Calculated properties

With r2SCAN with HSE06 band edges, we obtain for K on Tl's site in KTlO2 [R-3m] (in the growth that favours it most) (remark: further charges may be stable) a defect formation energy at the valence band maximum (q = -1) of 3.97 eV and a defect formation energy at the valence band maximum (q = -2) of 5.17 eV.